Relaxed structures from a DFT study of a free-standing (100) film of 6 cation layers cut from polar orthorhombic (Pca21) ZrO2; polar axis c, 1×2 cell, bare, doped with 1 Ta for Zr and 1 N for O per 51 Å² cell

They can include metastable forms, forms that only their symmetry keeps from distorting, and reference structures, such as a clean host or a free molecule. Many lattices were held, and may come from another functional. Learned potentials proposed many of the starting structures, and made any amorphous part.

A film (1 N, 47 O, 1 Ta and 23 Zr atoms), relaxed in r2SCAN+rVV10:
72
Lattice="5.0622 0 0 0 10.1693 0 0 0 29.3" pbc="T T F"
O 2.481 2.468 6.985
O 2.485 7.556 6.975
O 5.059 0.068 7.141
O 5.06 5.152 7.133
Zr 1.282 3.752 7.915
Zr 1.287 8.835 7.913
Zr 3.745 1.263 8.063
Zr 3.746 6.349 8.054
O 4.855 2.789 8.792
O 4.861 7.87 8.79
O 2.427 5.031 8.999
O 2.425 10.115 9.006
O 2.417 2.499 9.595
O 2.421 7.583 9.581
O 4.833 0.314 9.865
O 4.836 5.393 9.853
Zr 3.73 3.765 10.527
Zr 3.729 8.849 10.526
Zr 1.306 1.235 10.795
Zr 1.307 6.322 10.78
O 0.261 2.927 11.441
O 0.268 8.015 11.436
O 2.657 5.043 11.77
O 2.659 10.127 11.781
O 2.664 2.503 12.199
O 2.673 7.591 12.171
O 0.269 5.492 12.542
O 0.27 0.412 12.562
Zr 1.318 3.763 13.175
Zr 1.332 8.848 13.172
Zr 3.714 6.312 13.447
Zr 3.717 1.23 13.475
O 4.746 2.977 14.078
O 4.762 8.05 14.073
O 2.36 5.049 14.454
O 2.368 10.132 14.48
O 2.357 2.504 14.847
O 2.366 7.593 14.79
O 4.761 0.438 15.231
O 4.747 5.511 15.202
Zr 3.711 3.772 15.826
Zr 3.721 8.852 15.819
Zr 1.319 6.318 16.085
Zr 1.331 1.211 16.151
O 0.263 2.957 16.744
O 0.298 8.064 16.719
O 2.66 5.052 17.087
O 2.696 10.13 17.131
O 2.683 7.584 17.435
O 2.655 2.504 17.557
O 0.283 5.509 17.84
O 0.297 0.412 17.9
Zr 1.286 3.809 18.477
Zr 1.346 8.826 18.511
Zr 3.689 6.335 18.736
Zr 3.744 1.213 18.791
O 4.772 8.002 19.374
O 4.841 2.872 19.456
O 2.495 4.95 19.691
O 2.424 10.125 19.733
N 2.373 7.516 20.216
O 2.486 2.447 20.397
O 4.968 5.325 20.442
O 4.848 0.239 20.555
Zr 3.82 3.79 21.204
Zr 3.731 8.817 21.183
Ta 1.332 6.305 21.269
Zr 1.324 1.141 21.408
O 0.128 7.548 22.085
O 0.041 2.63 22.156
O 2.494 5.199 22.255
O 2.494 9.996 22.325

A film (1 N, 47 O, 1 Ta and 23 Zr atoms), relaxed in r2SCAN+rVV10:
72
Lattice="5.0622 0 0 0 10.1693 0 0 0 29.4" pbc="T T F"
O 2.487 2.487 7.021
O 2.487 7.574 7.028
O 0.002 0.086 7.184
O 0.003 5.173 7.183
Zr 1.291 3.769 7.956
Zr 1.289 8.854 7.961
Zr 3.749 1.283 8.103
Zr 3.751 6.367 8.106
O 4.861 2.808 8.832
O 4.861 7.893 8.84
O 2.431 5.049 9.046
O 2.43 10.134 9.05
O 2.422 2.518 9.628
O 2.422 7.603 9.637
O 4.836 0.334 9.907
O 4.837 5.419 9.906
Zr 3.733 3.784 10.569
Zr 3.732 8.87 10.574
Zr 1.311 1.258 10.832
Zr 1.309 6.342 10.837
O 0.273 2.954 11.478
O 0.266 8.036 11.488
O 2.663 5.064 11.82
O 2.663 10.149 11.825
O 2.678 2.527 12.22
O 2.67 7.611 12.237
O 0.276 0.435 12.6
O 0.275 5.52 12.601
Zr 1.335 3.786 13.216
Zr 1.325 8.87 13.222
Zr 3.716 1.251 13.502
Zr 3.722 6.339 13.512
O 4.759 2.994 14.111
O 4.751 8.087 14.125
O 2.372 5.071 14.513
O 2.362 10.156 14.517
O 2.367 2.528 14.842
O 2.36 7.616 14.878
O 4.748 0.462 15.268
O 4.763 5.545 15.263
Zr 3.729 3.786 15.86
Zr 3.71 8.885 15.873
Zr 1.331 1.253 16.153
Zr 1.33 6.324 16.175
O 0.318 3.011 16.753
O 0.264 8.076 16.789
O 2.699 5.071 17.148
O 2.672 10.158 17.168
O 2.7 2.515 17.493
O 2.655 7.621 17.573
O 0.29 0.468 17.924
O 0.306 5.525 17.917
Zr 1.359 3.768 18.533
Zr 1.295 8.918 18.534
Zr 3.69 1.265 18.839
Zr 3.754 6.345 18.786
O 4.751 2.997 19.394
O 4.848 7.973 19.483
O 2.426 5.093 19.724
O 2.435 10.097 19.791
N 2.405 2.529 20.3
O 2.468 7.549 20.401
O 4.887 0.286 20.558
O 4.837 5.326 20.556
Ta 3.718 3.766 21.117
Zr 3.81 8.88 21.281
Zr 1.375 1.183 21.421
Zr 1.323 6.231 21.407
O 4.905 2.703 22.082
O 0.074 7.655 22.185
O 2.581 4.854 22.27
O 2.569 10.093 22.379

A film (1 N, 47 O, 1 Ta and 23 Zr atoms), relaxed in r2SCAN+rVV10:
72
Lattice="5.0622 0 0 0 10.1693 0 0 0 29.3" pbc="T T F"
O 2.497 2.524 6.985
O 2.494 7.609 7.002
O 0.009 0.112 7.134
O 0.008 5.201 7.144
Zr 1.299 3.805 7.923
Zr 1.292 8.893 7.93
Zr 3.761 1.314 8.057
Zr 3.761 6.398 8.071
O 4.88 2.826 8.8
O 4.879 7.912 8.812
O 2.445 0.001 9.006
O 2.443 5.083 9.009
O 2.438 2.552 9.591
O 2.438 7.636 9.615
O 4.862 0.342 9.846
O 4.857 5.433 9.862
Zr 3.744 3.815 10.537
Zr 3.75 8.902 10.542
Zr 1.322 1.284 10.78
Zr 1.316 6.37 10.8
O 0.268 2.959 11.449
O 0.266 8.046 11.465
O 2.67 0.011 11.772
O 2.665 5.093 11.779
O 2.678 2.557 12.185
O 2.673 7.64 12.225
O 0.273 0.433 12.528
O 0.267 5.524 12.554
Zr 1.339 3.814 13.181
Zr 1.328 8.898 13.191
Zr 3.738 1.277 13.446
Zr 3.732 6.358 13.484
O 4.781 2.999 14.087
O 4.794 8.065 14.117
O 2.388 0.016 14.454
O 2.379 5.098 14.471
O 2.387 2.558 14.813
O 2.387 7.643 14.881
O 4.792 0.436 15.169
O 4.777 5.537 15.227
Zr 3.727 3.812 15.836
Zr 3.742 8.906 15.854
Zr 1.356 1.253 16.079
Zr 1.321 6.366 16.152
O 0.267 2.951 16.734
O 0.229 8.035 16.814
O 2.679 0.001 17.095
O 2.656 5.082 17.113
O 2.664 2.53 17.499
O 2.616 7.617 17.612
O 0.269 0.386 17.751
O 0.245 5.459 17.867
Zr 1.299 3.786 18.477
Zr 1.245 8.94 18.589
Zr 3.783 1.216 18.725
Zr 3.702 6.304 18.778
O 4.8 2.892 19.408
O 4.895 7.814 19.507
O 2.452 4.978 19.728
O 2.56 10.087 19.688
O 2.397 2.424 20.264
N 0.005 0.145 20.372
O 2.489 7.534 20.37
O 4.884 5.27 20.57
Zr 3.762 3.752 21.216
Zr 3.871 8.871 21.208
Ta 1.308 1.152 21.279
Zr 1.321 6.26 21.407
O 0.124 2.447 22.085
O 0.057 7.663 22.202
O 2.438 0.029 22.265
O 2.52 4.92 22.315

A film (1 N, 47 O, 1 Ta and 23 Zr atoms), relaxed in r2SCAN+rVV10:
72
Lattice="5.0622 0 0 0 10.1693 0 0 0 29.3" pbc="T T F"
O 2.488 2.457 6.98
O 2.497 7.554 6.975
O 0.002 0.054 7.137
O 0.007 5.144 7.121
Zr 1.289 3.745 7.907
Zr 1.295 8.829 7.914
Zr 3.759 6.341 8.047
Zr 3.753 1.254 8.057
O 4.867 2.776 8.788
O 4.878 7.854 8.8
O 2.441 5.024 8.979
O 2.436 10.108 9.002
O 2.425 2.492 9.592
O 2.432 7.578 9.582
O 4.853 5.374 9.838
O 4.847 0.299 9.858
Zr 3.737 3.759 10.521
Zr 3.736 8.846 10.528
Zr 1.311 1.233 10.791
Zr 1.307 6.32 10.77
O 0.261 2.913 11.444
O 0.26 7.997 11.452
O 2.657 5.043 11.74
O 2.66 10.125 11.774
O 2.672 2.502 12.198
O 2.675 7.594 12.175
O 0.267 5.473 12.53
O 0.266 0.4 12.556
Zr 1.326 3.761 13.17
Zr 1.34 8.854 13.174
Zr 3.731 6.317 13.432
Zr 3.727 1.233 13.479
O 4.765 2.966 14.1
O 4.794 8.029 14.103
O 2.378 5.065 14.403
O 2.377 10.135 14.473
O 2.358 2.519 14.846
O 2.385 7.598 14.791
O 4.767 0.429 15.224
O 4.744 5.515 15.219
Zr 3.703 3.796 15.832
Zr 3.738 8.832 15.843
Zr 1.32 1.228 16.127
Zr 1.327 6.363 16.07
O 0.37 8.11 16.74
O 0.206 2.919 16.81
O 2.444 4.937 16.997
O 2.693 10.142 17.101
N 2.799 7.52 17.533
O 2.621 2.497 17.552
O 0.297 0.374 17.871
O 0.061 5.488 17.857
Zr 1.301 3.819 18.494
Zr 1.432 8.867 18.475
Zr 3.783 1.262 18.727
Ta 3.765 6.46 18.788
O 4.853 2.859 19.479
O 4.984 7.825 19.488
O 2.501 5.184 19.582
O 2.489 0.014 19.71
O 2.4 2.618 20.276
O 2.553 7.638 20.298
O 4.924 0.252 20.499
O 4.934 5.329 20.511
Zr 3.775 3.858 21.225
Zr 1.283 6.412 21.345
Zr 3.766 9.004 21.291
Zr 1.294 1.306 21.356
O 5.041 2.636 22.179
O 2.485 5.104 22.238
O 0.04 7.788 22.189
O 2.51 0.043 22.325

A film (1 N, 47 O, 1 Ta and 23 Zr atoms), relaxed in r2SCAN+rVV10:
72
Lattice="5.0622 0 0 0 10.1693 0 0 0 29.4" pbc="T T F"
O 2.494 2.455 7.026
O 2.504 7.553 7.022
O 0.009 0.054 7.184
O 0.014 5.144 7.166
Zr 1.296 3.744 7.952
Zr 1.302 8.828 7.959
Zr 3.759 1.254 8.104
Zr 3.766 6.34 8.093
O 4.872 2.776 8.833
O 4.886 7.853 8.847
O 2.449 5.022 9.023
O 2.444 10.106 9.048
O 2.431 2.491 9.638
O 2.441 7.576 9.63
O 4.854 0.3 9.906
O 4.86 5.374 9.885
Zr 3.744 3.759 10.566
Zr 3.743 8.846 10.574
Zr 1.318 1.233 10.839
Zr 1.313 6.321 10.817
O 0.268 2.912 11.492
O 0.267 7.998 11.501
O 2.663 5.043 11.784
O 2.668 10.125 11.821
O 2.679 2.502 12.247
O 2.683 7.594 12.224
O 0.275 0.4 12.606
O 0.273 5.473 12.578
Zr 1.334 3.761 13.218
Zr 1.349 8.854 13.224
Zr 3.736 1.234 13.528
Zr 3.74 6.318 13.48
O 4.772 2.967 14.149
O 4.805 8.028 14.155
O 2.387 5.066 14.447
O 2.387 10.135 14.522
O 2.395 7.599 14.841
O 2.365 2.52 14.896
O 4.775 0.431 15.275
O 4.752 5.515 15.268
Zr 3.71 3.797 15.879
Zr 3.747 8.833 15.893
Zr 1.333 6.366 16.118
Zr 1.327 1.23 16.179
O 0.379 8.113 16.792
O 0.211 2.919 16.862
O 2.443 4.934 17.039
O 2.702 10.144 17.152
O 2.627 2.498 17.603
N 2.809 7.52 17.585
O 0.306 0.377 17.925
O 0.067 5.493 17.91
Zr 1.31 3.824 18.544
Zr 1.444 8.871 18.526
Zr 3.793 1.268 18.779
Ta 3.777 6.468 18.845
O 4.86 2.868 19.531
O 4.996 7.834 19.544
O 2.512 5.188 19.629
O 2.498 0.019 19.762
O 2.407 2.625 20.329
O 2.562 7.644 20.352
O 4.931 0.263 20.554
O 4.941 5.34 20.566
Zr 3.781 3.868 21.275
Zr 3.772 9.015 21.344
Zr 1.298 1.318 21.412
Zr 1.288 6.425 21.4
O 5.047 2.647 22.233
O 0.046 7.8 22.246
O 2.49 5.113 22.288
O 2.516 0.053 22.378

A film (1 N, 47 O, 1 Ta and 23 Zr atoms), relaxed in r2SCAN+rVV10:
72
Lattice="5.0622 0 0 0 10.1693 0 0 0 29.4" pbc="T T F"
O 2.487 2.507 7.029
O 2.483 7.586 7.023
O 0 0.103 7.182
O 5.061 5.185 7.183
Zr 1.287 3.787 7.963
Zr 1.286 8.869 7.957
Zr 3.749 1.298 8.106
Zr 3.747 6.382 8.103
O 4.864 2.819 8.842
O 4.858 7.907 8.833
O 2.429 10.148 9.044
O 2.428 5.066 9.052
O 2.425 2.532 9.639
O 2.417 7.619 9.629
O 4.837 0.344 9.905
O 4.838 5.43 9.905
Zr 3.735 3.799 10.575
Zr 3.727 8.884 10.571
Zr 1.306 1.273 10.835
Zr 1.313 6.353 10.832
O 0.27 2.967 11.489
O 0.261 8.042 11.482
O 2.666 5.077 11.824
O 2.655 10.161 11.819
O 2.673 2.542 12.24
O 2.668 7.622 12.223
O 0.266 0.443 12.596
O 0.278 5.531 12.599
Zr 1.334 3.806 13.223
Zr 1.316 8.875 13.213
Zr 3.718 1.259 13.511
Zr 3.725 6.352 13.508
O 4.778 2.995 14.132
O 4.729 8.107 14.117
O 2.346 0 14.505
O 2.377 5.085 14.524
O 2.337 7.623 14.843
O 2.381 2.55 14.877
O 4.729 0.472 15.268
O 4.763 5.566 15.266
Zr 3.737 3.82 15.876
Zr 3.673 8.873 15.869
Zr 1.304 1.279 16.128
Zr 1.374 6.339 16.193
O 0.269 2.969 16.788
O 0.295 8.119 16.752
O 2.626 0.016 17.127
O 2.688 5.053 17.171
O 2.654 2.507 17.595
N 2.655 7.652 17.619
O 0.249 0.331 17.882
O 0.27 5.47 17.883
Ta 1.324 8.858 18.384
Zr 1.292 3.792 18.552
Zr 3.696 1.171 18.817
Zr 3.735 6.307 18.825
O 4.879 2.764 19.47
O 0.057 7.904 19.452
O 2.358 9.948 19.682
O 2.489 4.952 19.758
O 2.499 2.355 20.355
O 4.801 0.237 20.548
O 4.957 5.24 20.545
O 2.72 7.38 20.504
Zr 3.819 3.723 21.265
Zr 3.845 8.824 21.347
Zr 1.297 1.129 21.411
Zr 1.391 6.194 21.449
O 0.075 2.544 22.21
O 0.152 7.655 22.215
O 2.516 10.02 22.339
O 2.556 4.882 22.377

A film (1 N, 47 O, 1 Ta and 23 Zr atoms), relaxed in r2SCAN+rVV10:
72
Lattice="5.0622 0 0 0 10.1693 0 0 0 29.5" pbc="T T F"
O 2.649 1.694 7.008
O 2.647 6.778 7.005
O 0.147 4.406 7.206
O 0.148 9.493 7.204
Zr 1.396 2.942 7.92
Zr 1.396 8.027 7.918
Zr 3.897 0.522 8.122
Zr 3.894 5.607 8.12
O 2.635 4.186 8.78
O 2.637 9.27 8.779
O 5.012 2.047 9.062
O 5.01 7.132 9.057
O 2.469 1.745 9.641
O 2.467 6.829 9.635
O 4.847 4.721 9.959
O 4.852 9.803 9.955
Zr 3.598 3.197 10.557
Zr 3.598 8.282 10.552
Zr 1.055 0.887 10.885
Zr 1.059 5.969 10.884
O 2.324 4.46 11.456
O 2.33 9.553 11.457
O 5.053 2.432 11.849
O 5.053 7.513 11.843
O 2.534 2.044 12.281
O 2.536 7.134 12.266
O 0.173 0.014 12.679
O 0.182 5.099 12.688
Zr 1.445 3.556 13.231
Zr 1.451 8.653 13.223
Zr 3.972 1.28 13.606
Zr 3.976 6.373 13.59
O 2.709 4.838 14.13
O 2.705 9.926 14.155
O 5.045 2.829 14.568
O 5.051 7.911 14.555
O 2.501 7.509 14.915
O 2.501 2.425 14.957
O 4.853 0.409 15.384
O 4.805 5.519 15.404
Zr 3.575 3.965 15.911
Zr 3.589 9.018 15.934
Zr 1.045 1.679 16.288
Zr 1.081 6.794 16.261
O 2.346 0.169 16.848
O 2.213 5.163 16.809
O 5.018 3.211 17.245
O 0.048 8.312 17.218
O 2.494 2.818 17.69
N 2.622 7.841 17.667
O 0.175 0.775 18.056
O 0.09 5.917 18.086
Zr 1.414 4.355 18.62
Zr 1.478 9.391 18.584
Zr 3.954 2.013 18.935
Ta 3.924 7.149 18.902
O 2.751 5.66 19.488
O 2.684 0.529 19.582
O 5.032 8.521 19.797
O 5.057 3.491 19.864
O 2.503 3.248 20.429
O 2.544 8.252 20.417
O 4.916 1.04 20.733
O 4.914 6.131 20.711
Zr 3.67 4.709 21.371
Zr 3.633 9.816 21.374
Zr 1.09 2.299 21.573
Zr 1.092 7.364 21.563
O 2.346 0.854 22.311
O 2.338 5.907 22.274
O 4.899 3.541 22.495
O 4.916 8.638 22.454

A film (1 N, 47 O, 1 Ta and 23 Zr atoms), relaxed in r2SCAN+rVV10:
72
Lattice="5.0622 0 0 0 10.1693 0 0 0 29.3" pbc="T T F"
O 2.481 2.515 7.007
O 2.48 7.625 6.983
O 5.052 0.11 7.118
O 5.044 5.184 7.108
Zr 1.272 3.811 7.912
Zr 1.275 8.906 7.921
Zr 3.742 6.4 8.036
Zr 3.753 1.309 8.066
O 4.886 2.809 8.809
O 4.891 7.878 8.803
O 2.422 5.091 8.974
O 2.448 10.162 9.004
O 2.455 2.542 9.642
O 2.442 7.632 9.589
O 4.889 0.295 9.821
O 4.841 5.411 9.819
Zr 3.752 3.824 10.546
Zr 3.735 8.898 10.547
Zr 1.291 6.388 10.737
Zr 1.296 1.271 10.794
O 0.218 2.901 11.451
O 0.229 7.993 11.454
O 2.577 5.075 11.735
O 2.699 0.049 11.77
O 2.637 7.624 12.186
O 2.61 2.619 12.305
O 0.271 0.391 12.514
O 0.19 5.37 12.498
Ta 1.336 3.888 13.17
Zr 1.311 8.871 13.202
Zr 3.749 1.252 13.475
Zr 3.653 6.308 13.484
O 4.969 2.986 14.077
O 4.769 8.035 14.07
N 2.279 4.984 14.429
O 2.415 10.128 14.435
O 2.377 7.6 14.827
O 2.56 2.426 14.905
O 4.824 0.407 15.162
O 4.703 5.573 15.213
Zr 3.748 8.857 15.823
Zr 3.733 3.822 15.86
Zr 1.359 1.244 16.119
Zr 1.338 6.285 16.101
O 0.299 2.953 16.736
O 0.292 8.042 16.728
O 2.681 5.051 17.132
O 2.699 10.142 17.087
O 2.68 7.585 17.507
O 2.667 2.51 17.567
O 0.282 0.384 17.838
O 0.264 5.455 17.832
Zr 1.315 3.782 18.527
Zr 1.324 8.862 18.486
Zr 3.75 1.216 18.769
Zr 3.745 6.308 18.764
O 4.86 2.835 19.448
O 4.861 7.933 19.424
O 2.444 5.038 19.712
O 2.437 10.118 19.696
O 2.452 2.482 20.319
O 2.452 7.564 20.284
O 4.878 0.238 20.499
O 4.894 5.312 20.487
Zr 3.772 3.8 21.242
Zr 3.767 8.883 21.228
Zr 1.303 1.201 21.385
Zr 1.311 6.287 21.376
O 0.019 7.684 22.147
O 0.022 2.603 22.168
O 2.515 5.015 22.317
O 2.503 10.082 22.31

A film (1 N, 47 O, 1 Ta and 23 Zr atoms), relaxed in r2SCAN+rVV10:
72
Lattice="5.0622 0 0 0 10.1693 0 0 0 29.4" pbc="T T F"
O 2.447 2.299 7.014
O 2.515 7.497 7.059
O 5.048 5.04 7.152
O 5.034 10.091 7.203
Zr 1.254 3.617 7.922
Zr 1.282 8.74 7.994
Zr 3.724 1.145 8.112
Zr 3.754 6.235 8.098
O 4.815 2.682 8.834
O 2.421 4.909 8.916
O 4.948 7.688 8.943
O 2.438 9.991 9.076
O 2.366 2.388 9.632
O 2.483 7.455 9.689
O 4.843 0.196 9.908
O 4.792 5.26 9.889
Zr 3.652 3.675 10.566
Zr 3.744 8.773 10.616
Zr 1.187 6.303 10.776
Zr 1.261 1.171 10.877
O 0.152 2.8 11.528
O 0.32 8.005 11.547
O 2.373 4.896 11.636
O 2.642 10.034 11.831
O 2.608 2.444 12.25
O 2.738 7.453 12.343
O 0.257 0.324 12.634
O 5.052 5.457 12.604
Zr 1.333 3.789 13.225
Zr 1.386 8.829 13.272
Zr 3.758 1.266 13.515
Ta 3.734 6.349 13.677
O 4.781 2.967 14.169
O 4.81 7.996 14.19
N 2.409 5.147 14.446
O 2.405 0.005 14.514
O 2.37 2.542 14.875
O 2.445 7.672 14.934
O 4.797 0.449 15.271
O 4.778 5.594 15.29
Zr 3.696 3.828 15.857
Zr 3.768 8.941 15.952
Zr 1.33 1.297 16.182
Zr 1.392 6.348 16.186
O 0.283 3.023 16.804
O 0.322 8.095 16.812
O 2.672 0.033 17.172
O 2.721 5.106 17.188
O 2.671 2.561 17.577
O 2.705 7.648 17.602
O 0.258 0.426 17.91
O 0.314 5.544 17.922
Zr 1.323 3.84 18.569
Zr 1.33 8.917 18.575
Zr 3.746 1.289 18.835
Zr 3.766 6.356 18.842
O 4.859 2.91 19.502
O 4.867 7.992 19.511
O 2.441 0.016 19.77
O 2.449 5.093 19.777
O 2.452 2.544 20.361
O 2.457 7.628 20.365
O 4.882 0.304 20.568
O 4.889 5.382 20.571
Zr 3.769 3.863 21.305
Zr 3.774 8.947 21.304
Zr 1.309 1.265 21.449
Zr 1.313 6.351 21.451
O 0.024 2.667 22.225
O 0.025 7.751 22.228
O 2.512 5.071 22.386
O 2.509 10.153 22.38

A film (1 N, 47 O, 1 Ta and 23 Zr atoms), relaxed in r2SCAN+rVV10:
72
Lattice="5.0622 0 0 0 10.1693 0 0 0 29.4" pbc="T T F"
O 2.469 2.289 7.021
O 2.539 7.487 7.014
O 0.022 5.043 7.152
O 5.047 10.098 7.221
Zr 1.279 3.607 7.92
Zr 1.306 8.719 7.967
Zr 3.74 1.138 8.137
Zr 3.777 6.236 8.077
O 4.829 2.694 8.848
O 2.461 4.895 8.896
O 4.934 7.719 8.922
O 2.417 9.991 9.076
O 2.369 2.395 9.639
O 2.458 7.459 9.607
O 4.804 0.236 9.946
O 4.8 5.293 9.909
Zr 3.665 3.698 10.544
Zr 3.709 8.747 10.606
Zr 1.231 6.344 10.786
Zr 1.252 1.177 10.867
O 0.328 8.046 11.53
O 0.154 2.825 11.56
O 2.35 4.852 11.618
O 2.651 10.074 11.829
O 2.599 2.446 12.271
N 2.766 7.449 12.285
O 0.269 0.341 12.647
O 0.028 5.481 12.618
Zr 1.303 3.777 13.19
Zr 1.435 8.818 13.22
Zr 3.761 1.252 13.49
Ta 3.757 6.459 13.581
O 4.773 2.95 14.178
O 4.879 7.947 14.236
O 2.465 5.15 14.361
O 2.422 10.166 14.527
O 2.342 2.599 14.895
O 2.481 7.629 14.957
O 4.804 0.431 15.28
O 4.835 5.485 15.285
Zr 3.741 3.812 15.876
Zr 3.756 8.952 15.963
Zr 1.336 1.291 16.165
Zr 1.313 6.392 16.188
O 0.239 2.959 16.849
O 0.278 8.066 16.872
O 2.652 5.114 17.103
O 2.666 0.039 17.176
O 2.663 2.57 17.589
O 2.676 7.67 17.637
O 0.253 0.409 17.91
O 0.262 5.515 17.92
Zr 1.326 3.851 18.568
Zr 1.331 8.945 18.619
Zr 3.765 1.314 18.829
Zr 3.764 6.391 18.843
O 4.879 2.911 19.53
O 4.893 7.972 19.558
O 2.449 5.121 19.748
O 2.472 0.042 19.775
O 2.454 2.575 20.362
O 2.465 7.662 20.393
O 4.919 0.297 20.562
O 4.885 5.398 20.579
Zr 3.767 3.886 21.31
Zr 3.78 8.976 21.327
Zr 1.309 1.304 21.454
Zr 1.294 6.391 21.454
O 0.01 2.681 22.24
O 0.022 7.776 22.265
O 2.519 0.028 22.386
O 2.494 5.096 22.37

A film (1 N, 47 O, 1 Ta and 23 Zr atoms), relaxed in r2SCAN+rVV10:
72
Lattice="5.0622 0 0 0 10.1693 0 0 0 29.5" pbc="T T F"
O 4.925 1.032 7.011
O 4.912 6.111 7.023
O 2.362 3.408 7.227
O 2.351 8.476 7.196
Zr 1.106 4.867 7.934
Zr 1.112 9.943 7.918
Zr 3.678 2.196 8.13
Zr 3.663 7.287 8.127
O 4.938 3.619 8.797
O 4.92 8.711 8.775
O 2.557 0.674 9.05
O 2.544 5.765 9.078
O 0.036 0.98 9.642
O 0.017 6.068 9.666
O 2.696 8.192 9.94
O 2.743 3.067 9.987
Zr 3.971 4.599 10.57
Zr 3.962 9.7 10.557
Zr 1.43 1.845 10.896
Zr 1.455 6.931 10.886
O 0.16 8.417 11.444
O 0.212 3.376 11.467
O 2.531 0.344 11.852
O 2.493 5.346 11.851
O 5.039 0.677 12.268
O 0.007 5.71 12.337
O 2.328 7.801 12.644
O 2.261 2.753 12.744
Zr 1.042 9.307 13.233
Ta 1.07 4.277 13.276
Zr 3.591 1.433 13.591
Zr 3.537 6.477 13.618
O 4.908 3.024 14.075
O 4.838 8.052 14.124
N 2.401 4.926 14.531
O 2.506 10.071 14.528
O 5.05 0.316 14.922
O 4.987 5.399 14.928
O 2.807 2.251 15.39
O 2.689 7.416 15.355
Zr 3.937 3.88 15.912
Zr 3.975 8.932 15.899
Zr 1.439 6.097 16.246
Zr 1.448 1.044 16.273
O 0.214 2.605 16.776
O 0.167 7.659 16.803
O 2.529 9.689 17.217
O 2.531 4.603 17.252
O 5.041 4.997 17.641
O 5.048 10.081 17.637
O 2.319 7.019 18.026
O 2.312 1.931 18.05
Zr 1.044 3.446 18.606
Zr 1.048 8.519 18.595
Zr 3.587 0.661 18.941
Zr 3.584 5.757 18.944
O 4.827 2.199 19.519
O 4.836 7.282 19.531
O 2.453 4.3 19.864
O 2.451 9.38 19.854
O 4.998 4.607 20.43
O 4.993 9.695 20.43
O 2.628 1.65 20.716
O 2.624 6.741 20.712
Zr 3.881 3.081 21.367
Zr 3.884 8.165 21.369
Zr 1.385 0.41 21.572
Zr 1.386 5.495 21.574
O 0.139 1.884 22.277
O 0.137 6.965 22.282
O 2.64 4.251 22.489
O 2.637 9.332 22.485
